Computed values

| Compound | Space group | Case | Method | Remark | Longitudinal speed of sound in a polycrystal [km/s] | Transverse speed of sound in a polycrystal [km/s] | Elastic Debye temperature [K] |
|---|---|---|---|---|---|---|---|
| LiHfIrSn | F-43m | - | PET-MAD-S 1.6+D3(BJ) (machine-learned potential) | - | 4.210 | 2.199 | 288.2 |
| BeInAlTe2Se2 | C2 | - | r²SCAN | - | 3.881 | 2.219 | 242.8 |
| ordered AlSb₀.₇₅As₀.₂₅ | P2₁ | - | PET-OMAD-S+D3(BJ) (machine-learned potential) | - | 4.408 | 2.336 | 269.6 |
| CdHf₃N₄ | Pm-3m | - | PET-OMAD-S (machine-learned potential) | - | 5.961 | 3.461 | 503.6 |
| MgNi₃Sc₄ | Im-3m | - | BEEF-vdW | - | 5.636 | 3.147 | 402.9 |
| Zn₂TiGeO₆ | R3 | - | GGA-PBEsol | - | 7.547 | 4.038 | 626.6 |
| InB3N4 | P-43m | - | GGA-PBEsol | - | 9.520 | 5.346 | 886.1 |
| Ta₃Pt | Pm-3n | - | MACE-MPA-0 (machine-learned potential) | - | 4.982 | 2.421 | 314.5 |
| YScCdAg | F-43m | - | PET-OMat-S (machine-learned potential) | - | 3.967 | 2.024 | 236.3 |
| Ta₄Pd₅Pt | Cmmm | - | GGA-PBEsol | - | 4.697 | 2.385 | 318.7 |
| RuRhP | F-43m | - | PET-OMAD-S (machine-learned potential) | - | 5.604 | 2.604 | 364.7 |
| MgGa3O | Pm-3m | - | MACE-MPA-0 (machine-learned potential) | doubtful: the cell is unstable against strain in DFT | 4.035 | 1.607 | 211.2 |
| Sr₂RuZnO₆ | C2/m | - | GGA-PBEsol | - | 5.529 | 2.147 | 316.0 |
| HfZr2O3 | P-62c | - | GGA-PBEsol | - | 6.571 | 3.773 | 538.3 |
| Ti2WNi | Fm-3m | - | MACE-MPA-0 (machine-learned potential) | - | 5.199 | 2.518 | 343.9 |
| FeCoAl₂ | Fm-3m | external pressure of 10 GPa | PET-OMAD-S (machine-learned potential) | - | 7.928 | 4.565 | 683.5 |
| PtCuZn₄ | C2/m | - | GGA-PBEsol | - | 4.306 | 1.969 | 278.3 |
| ordered Mg₀.₇₅Zn₀.₂₅S₀.₂₅Te₀.₇₅ | Pmm2 | - | GGA-PBEsol | - | 4.019 | 1.961 | 213.4 |
| SrMgIn₂ | Fm-3m | - | optPBE-vdW | - | 2.958 | 1.348 | 148.2 |
| ZrMnZn₄ | F-43m | - | MACE-MPA-0 (machine-learned potential) | - | 4.301 | 2.338 | 311.2 |
| LuSc₃In₄ | I4/mmm | - | HSE06 | - | 4.251 | 2.446 | 284.2 |
| K₂Li₄BiAs | Pmm2 | - | GGA-PBEsol | - | 3.270 | 1.909 | 214.0 |
| SrAuZn₂Ga | Imm2 | - | GGA-PBEsol | - | 3.489 | 1.681 | 206.4 |
| Ba2ZrTiSe6 | Fm-3m | - | GGA-PBEsol | - | 4.354 | 2.304 | 257.7 |
| ordered In₀.₄Ga₀.₄Al₀.₂P | Imm2 | - | GGA-PBEsol | - | 5.670 | 3.179 | 375.1 |
| CdZn₅STe₄Se | Cm | - | GGA-PBEsol | - | 3.852 | 2.010 | 225.2 |
| SrYIr₄ | F-43m | - | PET-OMat-S (machine-learned potential) | - | 4.187 | 2.032 | 255.9 |
| TaNb2W2Ti | Cmmm | - | GGA-PBEsol | - | 4.645 | 2.082 | 273.7 |
| Mg₅ZnS₂Te₄ | Cm | - | HISS | - | 4.363 | 2.199 | 239.8 |
| SiCO₄ | C222₁ | - | GGA-PBEsol | - | 6.960 | 4.726 | 707.6 |
| SrCaAuAs | F-43m | - | PET-OMAD-S (machine-learned potential) | - | 3.539 | 1.975 | 224.8 |
| Sr₂IrRhN₂ | Pmmm | - | GGA-PBEsol | - | 4.969 | 2.703 | 342.4 |